Within PBE0-D3(BJ)//ωB97X-D3(BJ), gaseous NCl2Br (name: bromodichloroamine) is found to have a VIE of 9.97 eV.
Within DFT (PBEsol), Co substituting for Si at the coincidence interface of B20 CoSi(001) with N-terminated TiN(111) (1 antisite/1.15 nm², 6:15 surface-cell match, twist angle 0°, strain in TiN of 1.5% and -2.4%) (remark: not checked against measurements; an idealized interface, with no sites tried inside the TiN; the interface was relaxed in a higher electronic state) is found to have a lowest segregation energy, referenced to a substitutional site in bulk CoSi (negative values favour segregation) of -0.89 eV.
the gas-phase dissociative electron attachment e⁻ + SiF2(OMe) → SiF2⁻ + OCH3 was studied in ωB97M-V//ωB97X-D3(BJ) (remark: not checked against measurements), where its thermochemical threshold E<sub>th</sub>(0 K) equals 2.41 eV.
the intermediate in the aqueous oxidation of the Si-C bond of Si(OSiH3)3-CH3 (a cluster model of a low-k organosilicate) by HO2⁻ (3 further explicit waters, etchant at 1 mol/L, multistep oxidation; at this point: adduct) was studied in ωB97M-V/SMD//B3LYP-D4, where its Si-C Wiberg bond order (bond to the leaving group) equals 0.77, its IAO charge on the central Si atom equals 1.74 e and its q<sub>IAO</sub>(leaving C) equals -0.90 e.